Zr<sub>2</sub>NH<sub>2</sub> (P-3m1) was studied in r²SCAN, where its mean atomic volume equals 10.2 Å³ per atom.
Within r²SCAN+rVV10, Nb2S2IBr (Imm2) is found to have an E<sub>form</sub> of -1.15 eV/atom.